Calculated properties

Formula, Symmetry, Case, Method, Remark, Calculated band gap Eg [eV]
SrPS4, P-1, "(001) surface, 14.9 Å film", DFT-HSE06, -, 3.6
Sc3Ir2In3 (10-10) surface, No. 189, 6.4 Å thin film, DFT-r2SCAN, -, 0.0
Cd4HgSeTe4, No. 8, -, DFT-HSE06, -, 0.8
Nb2AsP, No. 8, -, r²SCAN+rVV10, -, 0.0
Ba3La6Co2Cu, No. 162, -, HISS, -, 0.0
CsAuF6, R-3m, -, vdW-DF3-opt1, -, 2.6
SrPt2Ge (11-20) surface, No. 194, 10.8 Å thin film, DFT-HSE06, -, 0.0
TaNb6Ru7, C2/m, -, DFT-r2SCAN, -, 0.0
Ba5Sr2, -, "(11-20) film, about 10 Å thick ({110} on the underlying cubic axes)", DFT-HSE06, -, 0.0
NiAuSnSb, -, "(11-20) surface slab, approximately 10 Å thick, indexed in the ordered unit cell, with Pb on the outermost Sn sites", DFT-PBEsol, -, 0.0
CoNi2Ga, No. 123, -, SCAN, -, 0.0
Sn2GeSi (001) surface, No. 11, "film thickness: 7.0 Å, termination: H", r²SCAN+rVV10, -, 0.9
Na2PdH6 (111) surface, No. 225, 12.5 Å thin film, DFT-PBEsol, -, 3.0
WNi3Zn2 (110) surface, No. 123, 5.6 Å thin film, DFT-HSE06, -, 0.0
Sc4NiCu2Ga, R-3m, -, DFT-HSE06, -, 0.0
BaSnCuSe3 (001) surface, No. 11, 8.6 Å thin film, v2-sregTM, "doubtful: the cells may differ in a second way, such as a distortion that only some of them made, so their differences needn't come from the stated change", 0.0